Calculated properties

Zr5Sn3O (P6_3/mcm), (10-12) surface plane
functional: PBEsol
electron work function: 3.94 eV

ZrGe2 (Cmcm), (131) surface
functional: r2SCAN
electron work function: 4.31 eV

In3Te2 (R-3m), (0001) surface plane
functional: r2SCAN
electron work function: 4.21 eV

L12 HoAl3, (221) surface plane
functional: r2SCAN
electron work function: 3.88 eV